First-principles data

With harmonic transition-state theory on optB88-vdW//rev-vdW-DF2, we obtain for the reaction Ru(PhEt)(chd)* → Ru(cyclo[C(CH2CH2)CHCHCHCHCH])(chd)* + H* on Ru(10-15) precovered with 5.9 NH per nm² (1.69 nm² cell, PhEt: ethylbenzene, chd: 1,3-cyclohexadiene) (remark: the same calculation in rev-vdW-DF2 missed its lab check on clean surfaces' barriers; a bond is so stretched that an adsorbate may be little more than its pieces; the layer rearranges into a higher form than its reference, and a lower one may exist; an adsorbate's ring lies on the surface, and has nearly left its metal; it may split as it lands; the search may have missed a lower arrangement of the layer; may be too fast, as any rise to the separated fragments isn't counted) a log10 of the forward rate constant in s⁻¹ (200 °C) of 2.8, a log10 of the forward rate constant in s⁻¹ (300 °C) of 4.5 and a log10 of the forward rate constant in s⁻¹ (400 °C) of 5.6.

With harmonic transition-state theory on r2SCAN+rVV10//rev-vdW-DF2, we obtain for the reaction of adsorbed NH₃ with adsorbed F to give adsorbed NH₂ and adsorbed HF on Mo(321) pre-covered with 10.8 F atoms per nm² (slab area 1.11 × 10⁻¹⁴ cm² per cell) (remark: the same calculation in rev-vdW-DF2 missed its lab check on clean surfaces' barriers; a lower minimum lies just before the saddle) a log10 of the forward rate constant in s⁻¹ (200 °C, per site at unit coverages) of 3.1, a log10 of the forward rate constant in s⁻¹ (300 °C, per site at unit coverages) of 4.7 and a log10 of the forward rate constant in s⁻¹ (400 °C, per site at unit coverages) of 5.9.